formula; space group; case; method; PBEsol energy relative to the mixture of competing phases [meV atom⁻¹]
W15IrC16; Fmm2, No. 42; compare: mixture; PBEsol against the same mixture relaxed again; 62